Computed values

At the PBEsol on rescaled r2SCAN geometries level, Ag in #225 (remark: not checked against measurements) shows a bulk ballistic conductance per unit area along [1-10] at 300 K of 0.925 ×10¹⁵ S/m². At the RPBE on rescaled r2SCAN geometries level, TaAs in I41md (remark: not checked against measurements) shows a bulk ballistic conductance per unit area along [110] at 300 K of 0.0436 ×10¹⁵ S/m².